First-principles data

When Ag in dilute solid solution in Ti6CN (P-31c) is calculated with PBEsol, the solution energy of Ag on the Ti site is 1.90 eV, the ΔH_sol(Ag on Ti site) at saturation is 2.12 eV and the misfit volume of substitutional silver on the titanium sublattice is -0.6 Å3.